First-principles data

DFT-PBEsol predicts that tetragonal Cd2ZnTe3(1 0 0) surface in #119 (slab thickness = 6.7 Å) has a mean nearest-neighbour distance of 2.686 angstrom, a slab thickness d between the centres of the outermost atoms of 4.956 angstrom and a shortest interatomic distance of 2.589 angstrom.
DFT-PBEsol predicts that trigonal MnFeNi(11-20) surface in #156 (slab thickness = 4.9 Å) (remark: doubtful) has a mean nearest-neighbour distance of 2.282 angstrom, a slab thickness d between the centres of the outermost atoms of 3.490 angstrom and a shortest interatomic distance of 2.248 angstrom.
DFT-PBEsol predicts that epsilon-AuSn2(1 0 0) surface (slab thickness = 3.5 Å) has a mean nearest-neighbour distance of 2.679 angstrom, a slab thickness d between the centres of the outermost atoms of 2.211 angstrom and a shortest interatomic distance of 2.625 angstrom.
DFT-r2SCAN gives orthorhombic Ga3Sb2P(0 1 0) surface in #44 (slab thickness = 12.5 Å) a mean nearest-neighbour distance of 2.458 angstrom, a slab thickness d between the centres of the outermost atoms of 10.91 angstrom and a shortest interatomic distance of 2.334 angstrom.
DFT-PBE predicts that monoclinic Cd2ZnSTe2(0 1 0) surface in #8 (slab thickness = 8.8 Å) has a mean nearest-neighbour distance of 2.510 angstrom, a slab thickness d between the centres of the outermost atoms of 7.330 angstrom and a shortest interatomic distance of 2.277 angstrom.
DFT-PBE gives monoclinic Ta6C5Si(1 0 0) surface in #12 (slab thickness = 9.7 Å) a mean nearest-neighbour distance of 2.171 angstrom, a slab thickness d between the centres of the outermost atoms of 7.933 angstrom and a shortest interatomic distance of 2.090 angstrom.
DFT-PBEsol gives the (100) surface of Pt2InAs in Pmn21 (5.6 Å film) a mean nearest-neighbour distance of 2.522 angstrom, a slab thickness d between the centres of the outermost atoms of 3.810 angstrom and a shortest interatomic distance of 2.456 angstrom.
DFT-PBE predicts that hexagonal ZrTiN2(11-20) surface in #187 (slab thickness = 6.2 Å) has a mean nearest-neighbour distance of 2.048 angstrom, a slab thickness d between the centres of the outermost atoms of 4.726 angstrom and a shortest interatomic distance of 1.972 angstrom.